DFT results

| Crystal | Space group | System | Method | Remark | Result |
|---|---|---|---|---|---|
| Ge3 S4 Se2 | P-3m1 | - | PET-OMAD-S (machine-learned potential) | doubtful: it includes the strain energy of another functional's geometry | formation energy -0.2 eV/atom |
| Cl5 Cs3 Zn1 | I4/mcm | - | DFT-PBE | - | formation energy -1.8 eV/atom |
| Ba1 F4 Pb1 | P4/nmm | - | r2SCAN+D3(BJ) | doubtful | hole mass (harmonic mean over directions) 4.477 m_e |
| BaFe2PAs | I4mm | +1.2% uniaxial strain along [110] | DFT-r2SCAN | - | lattice constant a 3.871 Å; lattice constant c 12.47 Å; density 6.307 g/cm³; mean distance to the nearest neighbour 2.444 Å; shortest distance from Ba to its first shell of neighbours 3.365 Å; longest distance from Ba to its first shell of neighbours 4.254 Å |
| δ3-molybdenum mononitride | - | (0001) biaxial strain, ε = +2% | DFT-PBEsol | - | density of states within about 0.4 eV of the Fermi level 0.387 states/eV per atom; energy relative to the unstrained cell 14.17 meV/atom; mean in-plane stress, positive in tension 11.57 GPa |
| CaSrHf2O6 | P4/mmm | - | mBJ | doubtful | hole mass (harmonic mean over directions) 1.570 m_e |
| ordered AgCl₀.₅Br₀.₅ | P3m1 | - | DFT-PBE | - | density 4.638 g/cm³; mean distance to the nearest neighbour 2.662 Å; lattice constant a 4.389 Å; lattice constant c 21.32 Å; mean distance from the Ag site to its 4 nearest neighbours 2.682 Å |
| Sn5CdO6 | Pmm2 | +1% biaxial strain in the (001) plane, other dimensions held | DFT (LDA) | doubtful | density of states within about 0.4 eV of the Fermi level 0.123 states/eV per atom |
| IrCuAl6 | P-6m2 | at 6 GPa | DFT-r2SCAN | - | density of states within about 0.2 eV of the Fermi level 0.290 states/eV per atom |
| tetragonal zirconium(IV) oxide | - | (110) biaxial strain, ε = -1.2% | revPBE | - | mean electron effective mass 0.81 m_e |
| antiperovskite ZnCo₃C | - | - | TPSS | - | calculated band gap 0.0 eV |
| Al4 N3 P1 | P-43m | - | PBE+D3 | - | bulk modulus 150 GPa |
| strontium nickel molybdate (Sr₂NiMoO₆) | I4/m | +3% [100] uniaxial strain | DFT-HSE06 | - | net magnetic moment 0.2 μB/atom |
| ordered Hf₀.₅Zr₀.₅SiO₄ | I-4m2 | (001) biaxial strain, ε = +1.5% | PBE0@PBE | - | calculated band gap 7.7 eV |
| cesium hexafluoroniobate(V) (CsNbF₆) | R-3 | -1% [0001] uniaxial strain | MACE-MPA-0 (machine-learned potential) | doubtful | energy relative to the unstrained cell 0.191 meV/atom; uniaxial stress, positive in tension -0.291 GPa |
| ordered PdGe₀.₅Si₀.₅ | Pmn2₁ | +1.5% biaxial strain in (001), no Poisson relaxation | MACE-MPA-0 (machine-learned potential) | - | energy relative to the unstrained cell 5.406 meV/atom; mean in-plane stress, positive in tension 3.549 GPa |